Calculated properties

r2SCAN predicts that KNaCu2Se2 (P-3m1) has a per-atom electron population of the occupied K(3p) states of 6.0, a normalized first moment of the occupied K 3p projected density of states about the VBM of -14.99 eV, a per-atom electron population of the occupied Cu(3d) states of 9.8, a normalized first moment of the occupied Cu 3d projected density of states about the VBM of -2.48 eV, a per-atom electron population of the occupied Se(4p) states of 5.1 and a normalized first moment of the occupied Se 4p projected density of states about the VBM of -3.73 eV. r2SCAN predicts that intermetallic Sc₃Ir₄In (R3̄m) has a per-atom electron population of the occupied Sc(3d) states of 1.9, an occupied Sc 3d band center relative to the Fermi level of -2.92 eV, a per-atom electron population of the occupied Ir(5d) states of 8.1, an occupied Ir 5d band center relative to the Fermi level of -2.94 eV, a per-atom electron population of the occupied In(5s) states of 1.1 and an occupied In 5s band center relative to the Fermi level of -6.96 eV. r2SCAN gives Co3Ni2Rh2 (C2/m) a per-atom electron population of the occupied Co(3d) states of 7.7, an occupied Co 3d band center relative to the Fermi level of -2.96 eV, a per-atom electron population of the occupied Ni(3d) states of 8.8, an occupied Ni 3d band center relative to the Fermi level of -2.34 eV, a per-atom electron population of the occupied Rh(4d) states of 8.3 and an occupied Rh 4d band center relative to the Fermi level of -3.10 eV. r2SCAN+rVV10 predicts that (C2H6OS)(CH2Cl2) (P-1) has a per-atom electron population of the occupied S(3p) states of 2.6, a normalized first moment of the occupied S 3p projected density of states about the VBM of -4.37 eV, a per-atom electron population of the occupied Cl(3p) states of 5.1 and a normalized first moment of the occupied Cl 3p projected density of states about the VBM of -3.07 eV. r2SCAN gives Sc₃As₂Se (Immm) a per-atom electron population of the occupied Se(4p) states of 4.8 and an occupied Se 4p band center relative to the Fermi level of -4.83 eV. r2SCAN gives CaGeF₆ (P312) a per-atom electron population of the occupied Ge(4s) states of 0.5, a normalized first moment of the occupied Ge 4s projected density of states about the VBM of -6.18 eV, a per-atom electron population of the occupied Ge(4p) states of 0.7, a normalized first moment of the occupied Ge 4p projected density of states about the VBM of -3.46 eV, a per-atom electron population of the occupied F(2p) states of 5.6 and a normalized first moment of the occupied F 2p projected density of states about the VBM of -1.31 eV. r2SCAN+rVV10 predicts that C24H34O2S2 (P-1) has a per-atom electron population of the occupied C(2p) states of 2.9, a normalized first moment of the occupied C 2p projected density of states about the VBM of -4.30 eV, a per-atom electron population of the occupied H(1s) states of 0.7, a normalized first moment of the occupied H 1s projected density of states about the VBM of -4.61 eV, a per-atom electron population of the occupied O(2p) states of 4.6 and a normalized first moment of the occupied O 2p projected density of states about the VBM of -2.90 eV. r2SCAN gives InGa2Al2 (P4/mbm) a per-atom electron population of the occupied Ga(4p) states of 2.0, an occupied Ga 4p band center relative to the Fermi level of -4.11 eV, a per-atom electron population of the occupied Al(3p) states of 1.9 and an occupied Al 3p band center relative to the Fermi level of -4.48 eV. r2SCAN gives intermetallic La₃Mg₂Ga (Cmmm) a per-atom electron population of the occupied Ga(4p) states of 2.1 and an occupied Ga 4p band center relative to the Fermi level of -1.31 eV. r2SCAN+rVV10 gives C₁₂H₁₀Co₂O₁₁S₂ (C2/c) a per-atom electron population of the occupied O(2p) states of 4.8, a normalized first moment of the occupied O 2p projected density of states about the VBM of -5.01 eV, a per-atom electron population of the occupied S(3p) states of 3.7 and a normalized first moment of the occupied S 3p projected density of states about the VBM of -4.09 eV. r2SCAN+rVV10 predicts that intermetallic La₂InBi₅ (Cmmm) has a per-atom electron population of the occupied La(5d) states of 2.1, a per-atom electron population of the occupied La(4f) states of 0.2, an occupied La 4f band center relative to the Fermi level of -1.11 eV, a per-atom electron population of the occupied In(5s) states of 1.4, an occupied In 5s band center relative to the Fermi level of -5.03 eV and a per-atom electron population of the occupied In(5p) states of 1.8. r2SCAN predicts that NbCoCuAl (F-43m) has a per-atom electron population of the occupied Nb(4d) states of 4.5, an occupied Nb 4d band center relative to the Fermi level of -2.96 eV, a per-atom electron population of the occupied Co(3d) states of 7.9, an occupied Co 3d band center relative to the Fermi level of -2.25 eV, a per-atom electron population of the occupied Cu(3d) states of 9.7 and an occupied Cu 3d band center relative to the Fermi level of -3.82 eV. r2SCAN+rVV10 gives Ga2TeSe2 (Cc) a per-atom electron population of the occupied Ga(4s) states of 1.1, a normalized first moment of the occupied Ga 4s projected density of states about the VBM of -7.75 eV, a per-atom electron population of the occupied Ga(4p) states of 1.8, a per-atom electron population of the occupied Te(5s) states of 1.7, a normalized first moment of the occupied Te 5s projected density of states about the VBM of -10.88 eV and a per-atom electron population of the occupied Te(5p) states of 4.3. r2SCAN+rVV10 predicts that CsDyCdSe3 (Cmcm) has a per-atom electron population of the occupied Cs(5p) states of 6.0, a normalized first moment of the occupied Cs 5p projected density of states about the VBM of -7.93 eV, a per-atom electron population of the occupied Dy(5d) states of 1.9, a per-atom electron population of the occupied Cd(4d) states of 10, a normalized first moment of the occupied Cd 4d projected density of states about the VBM of -8.07 eV and a per-atom electron population of the occupied Se(4p) states of 4.9. r2SCAN predicts that Ca₂Rh₃ZnGe₄ (calcium rhodium zinc germanide) (P4̄m2) has a per-atom electron population of the occupied Ge(4p) states of 3.1 and an occupied Ge 4p band center relative to the Fermi level of -3.36 eV. r2SCAN gives intermetallic HfNbZn (Amm2) a per-atom electron population of the occupied Hf(5d) states of 3.3, an occupied Hf 5d band center relative to the Fermi level of -1.69 eV, a per-atom electron population of the occupied Nb(4d) states of 4.6, an occupied Nb 4d band center relative to the Fermi level of -1.50 eV, a per-atom electron population of the occupied Zn(3d) states of 9.9 and an occupied Zn 3d band center relative to the Fermi level of -7.13 eV.